Computed values

amorphous In-Ga oxide (In:Ga = 3:1), O atom (neighbours In at 2.06 Å (which has 5 O), In at 2.14 Å (5 O), In at 2.14 Å (5 O)), defect-free, quenched sample 8, 1 eV broadening, energy scale calibrated to ZnO's measured peak by r2SCAN with a full core hole (remark: not checked against measurements; a learned potential made the glass) -> O K-edge absorption cross section at the 1st of 5 peaks 0.93 Mb, σ_abs at O K-edge peak 2 of 5 0.66 Mb, O K-edge XAS peak height (absolute cross section, 3rd of 5 peaks) 0.81 Mb, maximum cross-section of the 4th of 5 peaks in the O K-edge absorption spectrum 0.39 Mb, maximum cross-section of the 5th of 5 peaks in the O K-edge absorption spectrum 0.39 Mb
a-In-Ga-O (cation ratio In:Ga = 1:5), O atom (neighbours Ga at 1.83 Å (which has 4 O), Ga at 1.87 Å (4 O), Ga at 1.87 Å (4 O)), defect-free quenched configuration #8, spectral broadening 1 eV, measured ZnO peak used as the energy calibration standard by r2SCAN with a full core hole (remark: not checked against measurements; a learned potential made the glass) -> absorption cross-section at the only O K-edge peak 1.15 Mb
a-In-Ga-O (cation ratio In:Ga = 1:2), O atom (neighbours Ga at 1.79 Å (which has 4 O), Ga at 1.97 Å (5 O), In at 2.11 Å (6 O)), defect-free quenched configuration #7, spectral broadening 1 eV, measured ZnO peak used as the energy calibration standard by r2SCAN with a full core hole (remark: not checked against measurements; a learned potential made the glass) -> O K-edge absorption cross section at the 1st of 4 peaks 1.15 Mb, σ_abs at O K-edge peak 2 of 4 0.90 Mb, O K-edge XAS peak height (absolute cross section, 3rd of 4 peaks) 0.73 Mb, maximum cross-section of the 4th of 4 peaks in the O K-edge absorption spectrum 0.43 Mb
a-In-Zn-O (cation ratio In:Zn = 1:2), O atom (neighbours Zn at 1.93 Å (which has 4 O), Zn at 2.05 Å (4 O), Zn at 2.05 Å (4 O), Zn at 2.10 Å (5 O)), defect-free, quenched sample 3, rearranged to a lower-energy structure, broadened by 1 eV, energy axis aligned to the experimental ZnO peak by r2SCAN with half a core hole (remark: not checked against measurements; a learned potential made the glass) -> O K-edge absorption cross section at the 1st of 2 peaks 1.11 Mb, σ_abs at O K-edge peak 2 of 2 0.65 Mb
a-Ga-Zn-O (cation ratio Ga:Zn = 2:1), O atom (neighbours Ga at 1.79 Å (which has 4 O), Ga at 1.88 Å (4 O), Zn at 1.94 Å (4 O)), defect-free quenched configuration #8, spectral broadening 1 eV, measured ZnO peak used as the energy calibration standard by LAK with a full core hole on r2SCAN geometries (remark: not checked against measurements; a learned potential made the glass) -> O K-edge absorption cross section at the 1st of 2 peaks 1.41 Mb, σ_abs at O K-edge peak 2 of 2 0.40 Mb
In-Ga-Zn oxide (amorphous, 2:3:1 metal atomic ratio), O atom (neighbours Zn at 1.96 Å (which has 4 O), In at 2.02 Å (4 O), In at 2.08 Å (5 O)), defect-free quenched configuration #7, spectral broadening 1 eV, measured ZnO peak used as the energy calibration standard by r2SCAN with a full core hole (remark: not checked against measurements; a learned potential made the glass) -> O K-edge absorption cross section at the 1st of 5 peaks 0.94 Mb, σ_abs at O K-edge peak 2 of 5 0.75 Mb, O K-edge XAS peak height (absolute cross section, 3rd of 5 peaks) 0.79 Mb, maximum cross-section of the 4th of 5 peaks in the O K-edge absorption spectrum 0.58 Mb, maximum cross-section of the 5th of 5 peaks in the O K-edge absorption spectrum 0.39 Mb
amorphous In-Ga-Zn oxide (In:Ga:Zn = 3:2:1), O atom (neighbours Ga at 1.86 Å (which has 5 O), Zn at 2.01 Å (5 O), In at 2.13 Å (6 O)), defect-free, quenched sample 2, 1 eV broadening, energy scale calibrated to ZnO's measured peak by r2SCAN with a full core hole (remark: not checked against measurements; a learned potential made the glass) -> O K-edge absorption cross section at the 1st of 4 peaks 0.81 Mb, σ_abs at O K-edge peak 2 of 4 0.86 Mb, O K-edge XAS peak height (absolute cross section, 3rd of 4 peaks) 0.92 Mb, maximum cross-section of the 4th of 4 peaks in the O K-edge absorption spectrum 0.37 Mb
a-Ga-Zn-O (cation ratio Ga:Zn = 1:5), O atom (neighbours Zn at 1.84 Å (which has 4 O), Zn at 1.98 Å (4 O), Zn at 1.99 Å (4 O), Zn at 2.09 Å (4 O)), defect-free quenched configuration #5, spectral broadening 1 eV, measured ZnO peak used as the energy calibration standard by r2SCAN with a full core hole (remark: not checked against measurements; a learned potential made the glass) -> O K-edge absorption cross section at the 1st of 3 peaks 1.11 Mb, σ_abs at O K-edge peak 2 of 3 0.63 Mb, O K-edge XAS peak height (absolute cross section, 3rd of 3 peaks) 0.44 Mb
In-Ga-Zn oxide (amorphous, 1:1:2 metal atomic ratio), O atom (neighbours Ga at 1.91 Å (which has 4 O), Zn at 1.94 Å (4 O), Zn at 1.99 Å (3 O), Zn at 2.13 Å (4 O); 2.28 Å from the defect) at an O vacancy (charge +2; the missing O was bonded to 1 Ga and 3 Zn; nearest metals Zn at 2.2 Å, Zn at 2.3 Å, Zn at 2.3 Å, Ga at 2.7 Å and Zn at 3.2 Å), convolved with a 1 eV broadening function, energies calibrated on the observed peak of ZnO by r2SCAN with a full core hole (remark: not checked against measurements; a learned potential made the glass) -> O K-edge absorption cross section at the 1st of 2 peaks 1.05 Mb, σ_abs at O K-edge peak 2 of 2 0.54 Mb
amorphous In-Zn oxide (In:Zn = 1:3), mean spectrum of 8 random O atoms, defect-free, quenched sample 5, 1 eV broadening, energy scale calibrated to ZnO's measured peak by r2SCAN with a full core hole (remark: not checked against measurements; a learned potential made the glass) -> absorption cross-section at the only O K-edge peak 0.98 Mb
a-In-Zn-O (cation ratio In:Zn = 5:1), O atom (neighbours Zn at 2.00 Å (which has 5 O), Zn at 2.02 Å (4 O), Zn at 2.16 Å (5 O), In at 2.18 Å (5 O); 2.75 Å from the defect) at an O vacancy (charge 0; the missing O was bonded to 3 In; nearest metals In at 1.8 Å, In at 1.9 Å, In at 2.2 Å, Zn at 3.4 Å and Zn at 3.5 Å), convolved with a 1 eV broadening function, energies calibrated on the observed peak of ZnO by r2SCAN with half a core hole (remark: not checked against measurements; a learned potential made the glass; it may ionize in a larger cell; includes a lasting rearrangement of the glass) -> O K-edge absorption cross section at the 1st of 3 peaks 1.21 Mb, σ_abs at O K-edge peak 2 of 3 1.03 Mb, O K-edge XAS peak height (absolute cross section, 3rd of 3 peaks) 0.70 Mb
a-In-Zn-O (cation ratio In:Zn = 2:1), O atom (neighbours In at 2.14 Å (which has 5 O), In at 2.16 Å (5 O), In at 2.30 Å (6 O), In at 2.33 Å (6 O)), defect-free quenched configuration #7, spectral broadening 1 eV, measured ZnO peak used as the energy calibration standard by r2SCAN with a full core hole (remark: not checked against measurements; a learned potential made the glass) -> O K-edge absorption cross section at the 1st of 3 peaks 1.14 Mb, σ_abs at O K-edge peak 2 of 3 0.72 Mb, O K-edge XAS peak height (absolute cross section, 3rd of 3 peaks) 0.70 Mb
amorphous In-Zn oxide (In:Zn = 1:1), O atom (neighbours Zn at 1.95 Å (which has 4 O), In at 2.10 Å (6 O), In at 2.12 Å (6 O), Zn at 2.34 Å (5 O)), defect-free, quenched sample 5, 1 eV broadening, energy scale calibrated to ZnO's measured peak by r2SCAN with a full core hole (remark: not checked against measurements; a learned potential made the glass) -> O K-edge absorption cross section at the 1st of 4 peaks 1.08 Mb, σ_abs at O K-edge peak 2 of 4 0.78 Mb, O K-edge XAS peak height (absolute cross section, 3rd of 4 peaks) 0.69 Mb, maximum cross-section of the 4th of 4 peaks in the O K-edge absorption spectrum 0.30 Mb
In-Ga-Zn oxide (amorphous, 3:1:1 metal atomic ratio), O atom (neighbours Zn at 1.96 Å (which has 4 O), Zn at 2.05 Å (4 O), In at 2.15 Å (6 O), In at 2.21 Å (6 O)), defect-free quenched configuration #5, spectral broadening 1 eV, measured ZnO peak used as the energy calibration standard by r2SCAN with a full core hole (remark: not checked against measurements; a learned potential made the glass) -> O K-edge absorption cross section at the 1st of 2 peaks 1.01 Mb, σ_abs at O K-edge peak 2 of 2 0.96 Mb
a-In-Zn-O (cation ratio In:Zn = 1:5), O atom (neighbours Zn at 1.91 Å (which has 2 O), Zn at 2.00 Å (4 O), Zn at 2.09 Å (4 O), In at 2.24 Å (6 O); 2.84 Å from the defect) at an O vacancy (charge 0; the missing O was bonded to 1 In and 3 Zn; nearest metals Zn at 1.3 Å, Zn at 1.5 Å, Zn at 2.1 Å, In at 2.6 Å and In at 3.4 Å), convolved with a 1 eV broadening function, energies calibrated on the observed peak of ZnO by r2SCAN with half a core hole (remark: not checked against measurements; a learned potential made the glass; includes a lasting rearrangement of the glass) -> O K-edge absorption cross section at the 1st of 4 peaks 1.24 Mb, σ_abs at O K-edge peak 2 of 4 1.06 Mb, O K-edge XAS peak height (absolute cross section, 3rd of 4 peaks) 0.61 Mb, maximum cross-section of the 4th of 4 peaks in the O K-edge absorption spectrum 0.47 Mb
In-Ga-Zn oxide (amorphous, 2:1:3 metal atomic ratio), O atom (neighbours Ga at 1.93 Å (which has 4 O), In at 2.08 Å (5 O), In at 2.23 Å (6 O); 1.95 Å from the defect) at an O vacancy (charge +2; the missing O was bonded to 3 In and 1 Zn; nearest metals In at 2.1 Å, In at 2.4 Å, In at 2.7 Å, Zn at 2.8 Å and Zn at 3.4 Å), convolved with a 1 eV broadening function, energies calibrated on the observed peak of ZnO by r2SCAN with a full core hole (remark: not checked against measurements; a learned potential made the glass; includes a lasting rearrangement of the glass) -> O K-edge absorption cross section at the 1st of 4 peaks 1.09 Mb, σ_abs at O K-edge peak 2 of 4 0.79 Mb, O K-edge XAS peak height (absolute cross section, 3rd of 4 peaks) 0.46 Mb, maximum cross-section of the 4th of 4 peaks in the O K-edge absorption spectrum 0.55 Mb
In-Ga-Zn oxide (amorphous, 4:2:3 metal atomic ratio), O atom (of a hydroxyl; neighbours Ga at 1.89 Å (which has 5 O), Zn at 1.93 Å (4 O); H at 0.995 Å; 0.99 Å from the defect) at interstitial H (charge +1; as a hydroxyl; nearest metals Ga at 2.3 Å, Zn at 2.4 Å, Ga at 2.8 Å, In at 3.1 Å and Zn at 3.2 Å), convolved with a 1 eV broadening function, energies calibrated on the observed peak of ZnO by LAK with a full core hole on r2SCAN geometries (remark: not checked against measurements; a learned potential made the glass) -> absorption cross-section at the only O K-edge peak 1.43 Mb
a-Ga-Zn-O (cation ratio Ga:Zn = 5:1), O atom (of a hydroxyl; neighbours Ga at 1.89 Å (which has 4 O), Zn at 2.02 Å (4 O), Zn at 2.20 Å (5 O); H at 1.007 Å; 1.01 Å from the defect) at interstitial H (charge +1; as a hydroxyl; nearest metals Ga at 2.4 Å, Zn at 2.5 Å, Zn at 2.5 Å, Ga at 2.6 Å and Ga at 2.8 Å), convolved with a 1 eV broadening function, energies calibrated on the observed peak of ZnO by r2SCAN with a full core hole (remark: not checked against measurements; a learned potential made the glass) -> O K-edge absorption cross section at the 1st of 3 peaks 0.96 Mb, σ_abs at O K-edge peak 2 of 3 1.36 Mb, O K-edge XAS peak height (absolute cross section, 3rd of 3 peaks) 1.47 Mb
In-Ga-Zn oxide (amorphous, 1:3:6 metal atomic ratio), O atom (neighbours Zn at 1.86 Å (which has 4 O), Zn at 1.89 Å (4 O), Zn at 1.89 Å (4 O)), defect-free quenched configuration #7, spectral broadening 1 eV, measured ZnO peak used as the energy calibration standard by LAK with a full core hole on r2SCAN geometries (remark: not checked against measurements; a learned potential made the glass) -> O K-edge absorption cross section at the 1st of 4 peaks 0.75 Mb, σ_abs at O K-edge peak 2 of 4 0.94 Mb, O K-edge XAS peak height (absolute cross section, 3rd of 4 peaks) 0.48 Mb, maximum cross-section of the 4th of 4 peaks in the O K-edge absorption spectrum 0.44 Mb
In-Ga-Zn oxide (amorphous, 1:2:1 metal atomic ratio), O atom (neighbours Ga at 1.81 Å (which has 4 O), Ga at 1.85 Å (4 O), Zn at 1.98 Å (4 O)), defect-free, quenched sample 5, rearranged to a lower-energy structure, broadened by 1 eV, energy axis aligned to the experimental ZnO peak by r2SCAN with half a core hole (remark: not checked against measurements; a learned potential made the glass) -> O K-edge absorption cross section at the 1st of 4 peaks 1.17 Mb, σ_abs at O K-edge peak 2 of 4 1.17 Mb, O K-edge XAS peak height (absolute cross section, 3rd of 4 peaks) 0.74 Mb, maximum cross-section of the 4th of 4 peaks in the O K-edge absorption spectrum 0.55 Mb
In-Ga-Zn oxide (amorphous, 1:1:4 metal atomic ratio), O atom (neighbours Zn at 2.00 Å (which has 4 O), Zn at 2.02 Å (4 O), In at 2.21 Å (5 O), In at 2.34 Å (6 O)), defect-free quenched configuration #5, spectral broadening 1 eV, measured ZnO peak used as the energy calibration standard by r2SCAN with a full core hole (remark: not checked against measurements; a learned potential made the glass) -> O K-edge absorption cross section at the 1st of 2 peaks 1.18 Mb, σ_abs at O K-edge peak 2 of 2 0.78 Mb
a-Ga-Zn-O (cation ratio Ga:Zn = 1:2), O atom (neighbours Ga at 1.87 Å (which has 4 O), Ga at 1.89 Å (4 O), Zn at 2.08 Å (4 O), Zn at 2.10 Å (4 O)), defect-free quenched configuration #7, spectral broadening 1 eV, measured ZnO peak used as the energy calibration standard by r2SCAN with a full core hole (remark: not checked against measurements; a learned potential made the glass) -> O K-edge absorption cross section at the 1st of 3 peaks 1.20 Mb, σ_abs at O K-edge peak 2 of 3 1.25 Mb, O K-edge XAS peak height (absolute cross section, 3rd of 3 peaks) 0.35 Mb
amorphous InGaZnO4 (cooled at 3 K/ps), O atom (of a hydroxyl; neighbours Zn at 2.00 Å (which has 5 O), Zn at 2.05 Å (4 O), In at 2.21 Å (5 O); H at 1.001 Å; 1.0 Å from the defect) at interstitial H (charge +1; as a hydroxyl; nearest metals Zn at 2.4 Å, Zn at 2.4 Å, In at 2.5 Å, Ga at 2.6 Å and Ga at 2.9 Å), 1 eV broadening, energy scale calibrated to ZnO's measured peak by LAK with a full core hole on r2SCAN geometries (remark: not checked against measurements; a learned potential made the glass; includes a lasting rearrangement of the glass) -> O K-edge absorption cross section at the 1st of 2 peaks 1.73 Mb, σ_abs at O K-edge peak 2 of 2 0.37 Mb
In-Ga-Zn oxide (amorphous, 1:4:1 metal atomic ratio), O atom (neighbours Ga at 1.87 Å (which has 4 O), Zn at 1.92 Å (4 O), In at 2.21 Å (6 O)), defect-free quenched configuration #1, spectral broadening 1 eV, measured ZnO peak used as the energy calibration standard by r2SCAN with half a core hole (remark: not checked against measurements; a learned potential made the glass) -> O K-edge absorption cross section at the 1st of 3 peaks 1.13 Mb, σ_abs at O K-edge peak 2 of 3 1.09 Mb, O K-edge XAS peak height (absolute cross section, 3rd of 3 peaks) 0.49 Mb
amorphous In-Ga-Zn oxide (In:Ga:Zn = 2:1:1), mean spectrum of 64 random O atoms, defect-free, 1 eV broadening, energy scale calibrated to ZnO's measured peak by r2SCAN with half a core hole (remark: not checked against measurements; a learned potential made the glass) -> O K-edge absorption cross section at the 1st of 2 peaks 0.89 Mb, σ_abs at O K-edge peak 2 of 2 0.91 Mb
glassy Ga2O3, O atom (neighbours Ga at 1.76 Å (which has 4 O), Ga at 1.78 Å (4 O)), defect-free quenched configuration #5, spectral broadening 1 eV, measured ZnO peak used as the energy calibration standard by r2SCAN with a full core hole (remark: not checked against measurements; a learned potential made the glass) -> O K-edge absorption cross section at the 1st of 2 peaks 0.95 Mb, σ_abs at O K-edge peak 2 of 2 0.50 Mb
a-In-Ga-O (cation ratio In:Ga = 2:1), O atom (neighbours Ga at 1.93 Å (which has 6 O), Ga at 2.02 Å (5 O), In at 2.22 Å (6 O), In at 2.23 Å (6 O); 3.0 Å from the defect) at an O vacancy (charge +2; the missing O was bonded to 2 In and 1 Ga; nearest metals Ga at 2.0 Å, In at 2.2 Å, In at 2.6 Å, In at 3.0 Å and Ga at 3.4 Å), convolved with a 1 eV broadening function, energies calibrated on the observed peak of ZnO by LAK with a full core hole on r2SCAN geometries (remark: not checked against measurements; a learned potential made the glass) -> O K-edge absorption cross section at the 1st of 3 peaks 0.73 Mb, σ_abs at O K-edge peak 2 of 3 0.75 Mb, O K-edge XAS peak height (absolute cross section, 3rd of 3 peaks) 1.08 Mb
In-Ga-Zn oxide (amorphous, 1:3:2 metal atomic ratio), O atom (neighbours Ga at 1.93 Å (which has 4 O), Zn at 2.01 Å (4 O), In at 2.18 Å (6 O), In at 2.20 Å (6 O)), defect-free quenched configuration #8, spectral broadening 1 eV, measured ZnO peak used as the energy calibration standard by r2SCAN with half a core hole (remark: not checked against measurements; a learned potential made the glass) -> O K-edge absorption cross section at the 1st of 3 peaks 0.90 Mb, σ_abs at O K-edge peak 2 of 3 1.02 Mb, O K-edge XAS peak height (absolute cross section, 3rd of 3 peaks) 1.43 Mb
glassy In2O3, O atom (neighbours In at 2.12 Å (which has 6 O), In at 2.13 Å (5 O), In at 2.17 Å (6 O), In at 2.17 Å (6 O)), defect-free quenched configuration #6, spectral broadening 1 eV, measured ZnO peak used as the energy calibration standard by r2SCAN with a full core hole (remark: not checked against measurements; a learned potential made the glass) -> O K-edge absorption cross section at the 1st of 3 peaks 1.19 Mb, σ_abs at O K-edge peak 2 of 3 0.70 Mb, O K-edge XAS peak height (absolute cross section, 3rd of 3 peaks) 0.75 Mb
amorphous In-Ga-Zn oxide (In:Ga:Zn = 4:1:1), mean spectrum of 8 random O atoms, defect-free, quenched sample 5, 1 eV broadening, energy scale calibrated to ZnO's measured peak by LAK with a full core hole on r2SCAN geometries (remark: not checked against measurements; a learned potential made the glass) -> O K-edge absorption cross section at the 1st of 2 peaks 0.94 Mb, σ_abs at O K-edge peak 2 of 2 0.77 Mb
In-Ga-Zn oxide (amorphous, 5:1:6 metal atomic ratio), O atom (neighbours Ga at 2.07 Å (which has 4 O), In at 2.16 Å (4 O), In at 2.18 Å (5 O), Zn at 2.18 Å (5 O); 2.15 Å from the defect) at an O vacancy (charge 0; the missing O was bonded to 2 In and 1 Ga; nearest metals In at 1.6 Å, Ga at 1.7 Å, In at 2.4 Å, Zn at 3.3 Å and In at 3.6 Å), convolved with a 1 eV broadening function, energies calibrated on the observed peak of ZnO by r2SCAN with half a core hole (remark: not checked against measurements; a learned potential made the glass; it may ionize in a larger cell) -> O K-edge absorption cross section at the 1st of 5 peaks 1.06 Mb, σ_abs at O K-edge peak 2 of 5 0.95 Mb, O K-edge XAS peak height (absolute cross section, 3rd of 5 peaks) 0.79 Mb, maximum cross-section of the 4th of 5 peaks in the O K-edge absorption spectrum 0.64 Mb, maximum cross-section of the 5th of 5 peaks in the O K-edge absorption spectrum 0.46 Mb
amorphous In-Ga oxide (In:Ga = 1:1), O atom (neighbours In at 2.04 Å (which has 5 O), In at 2.06 Å (6 O), In at 2.10 Å (5 O); 2.69 Å from the defect) at an O vacancy (charge 0; the missing O was bonded to 3 In and 1 Ga; nearest metals In at 1.7 Å, Ga at 1.8 Å, In at 2.2 Å, In at 2.6 Å and Ga at 3.0 Å), 1 eV broadening, energy scale calibrated to ZnO's measured peak by r2SCAN with half a core hole (remark: not checked against measurements; a learned potential made the glass) -> O K-edge absorption cross section at the 1st of 3 peaks 0.90 Mb, σ_abs at O K-edge peak 2 of 3 0.83 Mb, O K-edge XAS peak height (absolute cross section, 3rd of 3 peaks) 0.67 Mb